a mean-field microkinetic model on optB88-vdW//rev-vdW-DF2 (worse than guessing on published processes) predicts that thermal HfSi ALD (HfF4 → SiH2Cl2) on the Si-terminated (210) face of HfSi (axis convention b < c < a) (doses: 10 Pa for 2 s then 100 Pa for 10 s, with 5 s purges) (remark: this model missed its lab check; some by-products' volatility is assumed; no growth of HfSi; that may be false, as this functional puts deposition too far uphill) has a net Hf GPC at 100 °C of 0.00 atoms/nm², a net Si GPC at 100 °C of 0.00 atoms/nm², a net Hf GPC at 200 °C of 0.00 atoms/nm², a net Si GPC at 200 °C of 0.00 atoms/nm², a net Hf GPC at 300 °C of 0.00 atoms/nm² and a net Si GPC at 300 °C of 0.00 atoms/nm².